Computed values

Calculations on a Nb_{Zr}-Va_{O} pair in m-ZrO2 (charge -1, spin 1, on the O site with 4 Zr at a mean 2.21 Å, about C1 symmetry, nucleus: Nb with 6 O at 2.12 to 2.27 Å, part of the defect and with the most spin) with HSE06 (remark: transition-metal guests' couplings missed their lab check; the orbital term is left out, and may be large) yield an anisotropic hyperfine constant b of ⁹³Nb (A∥ = a + 2b) of 23.9 MHz.
With r2SCAN on HSE06 geometries, we obtain for a Nb_{Hf}-O_{i} pair in baddeleyite-type HfO2 (charge -2, spin 1/2, about C1 symmetry, nucleus: Nb with 8 O at 2.03 to 2.37 Å, part of the defect and with the most spin) (remark: transition-metal guests' couplings missed their lab check; the orbital term is left out, and may be large; in a test radical the isotropic part was over 25% off the all-electron value) an anisotropic hyperfine constant b of ⁹³Nb (A∥ = a + 2b) of 90.0 MHz.